DFT results

1. amorphous InGaZnO4 (cooled at 270 K/ps), Zn atom (bonded to 5 O; 2.66 Å from the defect) at interstitial H (charge +1; as a hydroxyl; nearest metals In at 2.5 Å, Zn at 2.5 Å, Zn at 2.7 Å, Zn at 2.7 Å and In at 2.7 Å): r2SCAN meta-GGA (remark: not checked against measurements; a learned potential made the glass; without the cell's charged background, about 0.2 eV higher per unit of positive charge; with the core hole its sign may differ) ΔEB(Zn 1s, initial state) with respect to the pristine-film Zn average -0.11 eV, Zn 1s binding energy shift in the initial-state approximation, relative to the same atom without the defect 0.26 eV
2. gas-phase dissociation CH2NMe2 → MeN=CH2 + CH3, parent molecule: dimethylaminomethyl radical: ωB97M-V//ωB97X-D3(BJ) (remark: not checked against measurements) D_0 0.88 eV
3. amorphous In-Ga-Zn oxide (In:Ga:Zn = 1:2:1), O atom (neighbours Ga at 1.85 Å (which has 4 O), Ga at 1.85 Å (4 O), Ga at 2.04 Å (6 O); 2.68 Å from the defect) at an O vacancy (charge +2; the missing O was bonded to 2 In and 1 Ga; nearest metals In at 2.4 Å, Ga at 2.6 Å, Ga at 2.8 Å, In at 3.0 Å and Ga at 3.2 Å): r2SCAN meta-GGA (remark: not checked against measurements; a learned potential made the glass; without the cell's charged background, about 0.2 eV higher per unit of positive charge; with the core hole its sign may differ) ΔEB(O 1s, initial state) with respect to the pristine-film O average 0.47 eV, O 1s binding energy shift in the initial-state approximation, relative to the same atom without the defect 0.46 eV
4. ordered Hf0.5Zr0.5O2 in P2_1, No. 4, substitutional Cr on the Zr site (CrZr), ordered alloy: HSE06 hybrid DFT (remark: less sure for a partly filled d or f shell; the host's gap may be too narrow; this method missed its lab check) ε(+2/+1) − Ev 0.33 eV, Ec − ε(+2/+1) 5.42 eV, ε(+1/0) − Ev 1.06 eV, Ec − ε(+1/0) 4.69 eV, ε(0/-1) − Ev 1.65 eV, Ec − ε(0/-1) 4.09 eV